When the removal of one surface atom as CH2(g) on diamond(100)-(2×1):H (one H on each dimer atom) with 3.0 HF/nm² adsorbed (surface unit cell of 1.01 nm²) is calculated with rev-vdW-DF2//r²SCAN+rVV10 (remark: not checked against measurements; a rebuilt layer, which a real surface needn't reach; an upper bound), the lowest-energy removal cost among the sites examined, any ligands taken off the surface is 5.98 eV. We ran rev-vdW-DF2//r²SCAN+rVV10 on the removal of one surface atom as PdO(g) on clean Pd(111) surface after uptake of 15.3 O atoms/nm² (surface unit cell of 0.79 nm²) (remark: not checked against measurements; a rebuilt layer, which a real surface needn't reach; an upper bound; its electronic state is in doubt; r2SCAN+rVV10's magnetism here may be an artefact) and found that its lowest-energy removal cost among the sites examined, any ligands taken off the surface is 4.69 eV. We ran HSE06//r²SCAN+rVV10 on the removal of one surface atom as H2O(g) on α-quartz SiO2(10-10) with 7.6 vicinal silanols per nm², after adsorbing 1.5 HF per nm² (surface unit cell of 1.31 nm²) (remark: not checked against measurements; an upper bound) and found that its lowest-energy removal cost among the sites examined, any ligands taken off the surface is 0.40 eV. We ran RPBE//r²SCAN+rVV10 on the removal of one surface atom as SiF3(g) on Si(111), with one F on each top Si atom, after adsorbing 10.4 F per nm² (1.15 nm² cell) (remark: not checked against measurements; a rebuilt layer, which a real surface needn't reach; an upper bound) and found that its lowest-energy removal cost among the sites examined, any ligands taken off the surface is 1.41 eV. We ran rev-vdW-DF2//r²SCAN+rVV10 on the removal of one surface atom as TiBr4(g) on initially bare SrO-terminated tetragonal SrTiO₃(001) surface with 2 Br in place of each of 5.0 O per nm² (surface unit cell of 1.21 nm²) (remark: not checked against measurements; a rebuilt layer, which a real surface needn't reach; an upper bound) and found that its lowest-energy removal cost among the sites examined, any ligands taken off the surface is 6.40 eV. When the removal of one surface atom as Ru(g) on clean Ru(10-10) surface after uptake of 1.1 S atoms/nm² (surface unit cell of 0.92 nm²) is calculated with RPBE//r²SCAN+rVV10 (remark: not checked against measurements; an upper bound; its electronic state is in doubt; r2SCAN+rVV10's magnetism here may be an artefact), the lowest-energy removal cost among the sites examined, any ligands taken off the surface is 6.92 eV. When the removal of one surface atom as NH3(g) on GaN(0001) with 75% of the surface Ga atoms terminated by OH and 25% by H₂O, after adsorption of 5.7 HCl/nm² (surface unit cell of 1.05 nm²) is calculated with HSE06//r²SCAN+rVV10 (remark: not checked against measurements; a rebuilt layer, which a real surface needn't reach; an upper bound; the polar slab has an unscreened field; the starting surface has a lower form), the lowest-energy removal cost among the sites examined, any ligands taken off the surface is 1.27 eV. We ran rev-vdW-DF2//r²SCAN+rVV10 on the removal of one surface atom as GaBr3(g) on HBr/a-InGaZnO₄ (coverage 6.0 nm⁻², clean starting surface) (surface unit cell of 1.16 nm²) (remark: not checked against measurements; a rebuilt layer, which a real surface needn't reach; an upper bound; one patch of a glass that a learned potential made) and found that its lowest-energy removal cost among the sites examined, any ligands taken off the surface is 2.42 eV. We ran RPBE//r²SCAN+rVV10 on the removal of one surface atom as SiI4(g) on initially bare 4H-SiC(11-20), after adsorbing 7.5 I per nm² (1.07 nm² cell) (remark: not checked against measurements; an upper bound) and found that its lowest-energy removal cost among the sites examined, any ligands taken off the surface is 0.04 eV. When the removal of one surface atom as TiF4(g) on fluorinated TiO₂(anatase)(101), 5.2 terminal / 5.2 bridging F per nm², with 5.2 O per nm² replaced by 2 F each (surface unit cell of 1.16 nm²) is calculated with r²SCAN+rVV10 (remark: not checked against measurements; a rebuilt layer, which a real surface needn't reach; an upper bound), the lowest-energy removal cost among the sites examined, any ligands taken off the surface is 4.13 eV.